First-principles data

LDA predicts that Ir2In2B (space group Immm) has a density of electronic states g(E) within roughly 0.2 eV on either side of the Fermi level of 0.314 states/eV per atom.